Formula; Case; Method; Remark; Result
amorphous oxide of In and Zn in the atomic ratio 2:1; O atom (neighbours Zn at 2.04 Å (which has 4 O), In at 2.14 Å (6 O), In at 2.15 Å (5 O), In at 2.17 Å (5 O)), defect-free, quenched sample 5, 1 eV broadening, energy scale calibrated to ZnO's measured peak; LAK with a full core hole on r2SCAN geometries; "such values missed their lab check; a learned potential made the glass"; "onset of the O K-edge absorption (where the cross-section reaches 0.25 Mb) 531.66 eV; centroid of the O K-edge absorption (over 528 to 548 eV) 538.65 eV; peak energy of the O K-edge absorption (1st of 3 peaks) 533.4 eV; peak energy of the O K-edge absorption (2nd of 3 peaks) 537.3 eV; peak energy of the O K-edge absorption (3rd of 3 peaks) 539.2 eV"
low-density amorphous structure of InGaZnO4 at 5.53 grams per cubic centimetre; O atom (neighbours Zn at 1.89 Å (which has 4 O), In at 2.06 Å (6 O), In at 2.11 Å (6 O)), defect-free, quenched sample 8, 1 eV broadening, energy scale calibrated to ZnO's measured peak; r2SCAN with half a core hole; "such values missed their lab check; a learned potential made the glass"; "onset of the O K-edge absorption (where the cross-section reaches 0.25 Mb) 531.58 eV; centroid of the O K-edge absorption (over 528 to 548 eV) 538.45 eV; peak energy of the O K-edge absorption (1st of 2 peaks) 534.4 eV; peak energy of the O K-edge absorption (2nd of 2 peaks) 538.0 eV"